DFT results

Crystal & Space group & Case & Method & Remark & Result \\
\hline
the gas-phase dissociative electron attachment e⁻ + SiH2ClBr → SiH2Br⁻ + Cl & - & - & r2SCAN-D4//ωB97X-D3(BJ) & not checked against measurements & thermodynamic threshold (T = 0 K) 2.72 eV \\
the gas-phase silylation Rh(C2H4)2Cp + SiH4 → Rh(C2H4)2(SiH3) + CpH & - & - & PW6B95-D3(BJ)//ωB97X-D3(BJ) & not checked against measurements; a lower saddle may exist & enthalpy change at 298 K from the separated reactants to the singlet activated complex of step 2 of 2 117.7 kJ mol⁻¹ \\
ZrO2 & P42/nmc & Mn on Zr's site, with the pure elements as reservoirs & HSE06 & a hybrid suits this metal reservoir poorly; not checked against measurements & defect formation energy at the valence band maximum (q = -1) 8.73 eV; defect formation energy at the valence band maximum (q = -2) 11.39 eV \\
ScGe & Cmcm, No. 63 & at the r2SCAN equilibrium geometry, lattice constants ordered c < a < b & PBEsol & - & specific Sharvin conductance, (001) plane 0.783 ×10¹⁵ S/m²; specific Sharvin conductance, (100) plane 0.232 ×10¹⁵ S/m²; specific Sharvin conductance, (010) plane 0.322 ×10¹⁵ S/m²; specific Sharvin conductance, (110) plane 0.254 ×10¹⁵ S/m²; specific Sharvin conductance, (101) plane 0.584 ×10¹⁵ S/m²; specific Sharvin conductance, (011) plane 0.736 ×10¹⁵ S/m² \\
N-for-O substitution in amorphous In-Ga oxide with 1 In to every 5 Ga & - & 3-fold O site, pre-defect bonds to Ga of 1.84/1.84/1.92 Å & HSE06 (relaxed in HSE06) & a learned potential made the glass; not checked against measurements, and a related check on crystals missed; one site in one model & (0/−) level's depth below the conduction band minimum 1.22 eV; (0/−) level relative to the valence band maximum 2.04 eV \\
the aqueous conversion of [Zn(C3H2O4)2(H2O)]²⁻ (trigonal bipyramidal, singlet, ligand bound by 4 carboxyl O) to [Zn(C3H2O4)2(H2O)2]²⁻ (trigonal bipyramidal, singlet, ligand bound by 3 carboxyl O) & - & balanced by liquid water; ligand, in any protonation state: malonate & r2SCAN-D4/SMD//B3LYP-D4 with no outer waters & not checked against measurements & standard Gibbs energy change at 25 °C 12.3 kJ mol⁻¹ \\
gas-phase ion-pair formation e⁻ + InH(NMe3) → In(NMe3)⁺ + H⁻ + e⁻ & - & - & ωB97M-V//ωB97X-D3(BJ) & not checked against measurements & thermodynamic threshold (T = 0 K) 6.63 eV \\
monoclinic HfO2 & P21/c & interstitial B, net spin 0 μB at charge +1 and 1 μB at charge 0 & HISS & one charge is never the lowest (negative U); such values missed their lab check & E(q = +1, Req of q = 0) − E(q = +1, Req of q = +1) 1.59 eV; Huang–Rhys factor S for relaxation in charge state +1 from the geometry of charge state 0 38; effective phonon frequency ħΩ for charge state +1 in the +1/0 configuration coordinate diagram 38 meV; effective phonon frequency ħΩ for charge state 0 in the +1/0 configuration coordinate diagram 38 meV \\
gaseous C(OH)⁺ & - & singlet, cation of: hydroxocarbon & ωB97X-D3(BJ) & - & r(C-O) 1.155 Å \\
reaction Ru(chd)* + O* → Ru(cyclo[CH2CHCHCHCHCH])* + OH* on Ru(0001) & - & chd: 1,3-cyclohexadiene & rev-vdW-DF2 & this method puts whole depositions too far uphill & surface reaction energy ΔE, each adsorbate in its own cell 0.29 eV \\
gas-phase dissociative ionization e⁻ + BMe(OH2) → B(OH2) + CH3⁺ + 2 e⁻ & - & - & ωB97M-V//ωB97X-D3(BJ) & not checked against measurements & thermodynamic threshold (T = 0 K) 13.74 eV \\
gaseous Ta(NtBu)F3 & - & name: (tert-butylimido)trifluorotantalum & ωB97X-D3(BJ) & - & zero-point energy correction 3.641 eV \\